Calculated properties

the 7-cation-layer α-Al₂O₃(0001) slab (corundum, R3̄c) in vacuum (1 substitutional Ga on Al sites per 78 Å² cell, cation layer 2, no adsorbates, 2×2 in-plane supercell, hkl relative to a 4.8 Å × 4.8 Å × 13.0 Å cell) was studied in r2SCAN+rVV10 (remark: not checked against measurements), where its average change in bond vectors upon doping, cation layer 7 counted from the surface near the dopants equals 0.00 Å.